Simulation summary

* TaN [No. 187], Bᵢ center, most stable site, B taken from B2H6 with release of H2: PBEsol on rescaled r2SCAN geometries (remark: not checked against measurements) E_sol (no ZPE) 5.12 eV, zero-point-corrected dissolution energy (zero-point term from r²SCAN) 4.81 eV
* formation of the SiH₂(NiPr₂)⁺/H⁻ ion pair in electron collisions with free SiH₃(NiPr₂) molecules: PBE0-D3(BJ)//ωB97X-D3(BJ) (remark: not checked against measurements) thermodynamic threshold (T = 0 K) 9.05 eV
* gas-phase reaction MoCl4(NCMe)2 → MoCl4(NCMe) + MeCN, NCMe: acetonitrile: PBE0-D3(BJ) reactant Mo-N distance to the leaving group 2.105 Å, total Wiberg-Mayer bond index to the leaving ligand 0.46, relaxed force constant (1/compliance constant) of the scissile bond 145 N/m, QTAIM charge of the leaving ligand in the reactant 0.07 e, electronic dissociation energy with fragments kept at their geometries in the reactant 153 kJ/mol
* alpha-cristobalite SiO₂ (101) surface, single silanol coverage 4.9 /nm², reaction O-SiCl3* + H → O-SiCl2* + HCl (ligand's removal by a hydrogen atom; following O-H* + SiCl4 → O-SiCl3* + HCl; the grafted Si is bonded to one O of the surface), 1.63 nm² cell: ωB97M-V//r2SCAN+rVV10 with a CCSD(T) cluster correction (remark: not checked against measurements) Ea from the adsorbed state 0.87 eV, TS energy vs. separated reactants 0.89 eV, reverse barrier from the adsorbed products 0.82 eV, overall reaction barrier, maximum energy rise from any state to a subsequent state, including product desorption 0.89 eV
* GaN, Ag(Ga) center, net spin 1 μB at charge -1 and 0 μB at charge -2, in a metastable form at charge -1: HISS (remark: from an extrapolated curve; such barriers missed their lab check, and real ones can be far lower) classical activation energy for hole capture at charge -2, from the CC diagram 1.54 eV
* amorphous oxide with a metal composition of In:Ga:Zn = 5:1:3, O atom (bonded to 2 In and 2 Zn; 3.29 Å from the defect) at an O vacancy (charge +2; the missing O was bonded to 3 In and 1 Ga; nearest metals In at 2.3 Å, In at 2.3 Å, Ga at 2.5 Å, In at 2.6 Å and In at 3.4 Å): LAK on r2SCAN geometries (remark: such values missed their lab check; a learned potential made the glass) ¹⁷O QCC (C_Q) -2.94 MHz
* Sc at the Σ5 (310)[001] symmetric tilt grain boundary in bcc Mo, one solute atom per 0.78 nm²: r²SCAN (remark: not checked against measurements) ΔE_seg,FS from substitutional bulk Mo, minimum-energy site on either fracture surface, negative if bound -1.71 eV
* gaseous RuCl2(NH2), name: amidodichlororuthenium: CCSD(T)//ωB97X-D3(BJ) (remark: not checked against measurements) ionisation energy (vertical) 8.66 eV, ionization energy (adiabatic) 8.58 eV, EA_v 1.90 eV, EA_adiab 2.56 eV, vertical photodetachment energy of the anion 2.86 eV